YSc4N5 (100) (C2/m) (14.1 Å thick layer) was studied in PET-OMat-S (machine-learned potential), where its surface energy equals 2.7 J/m2.